{"compound": "trigonal Rb4SnPtBr12", "space_group": "#164", "method": "PBEsol", "remark": "doubtful", "orientationally averaged effective hole mass (harmonic average) [m0]": 1.530}
{"compound": "trigonal Cu2ScAlO4", "space_group": "#164", "method": "PBEsol", "remark": "doubtful", "orientationally averaged effective hole mass (harmonic average) [m0]": 1.067}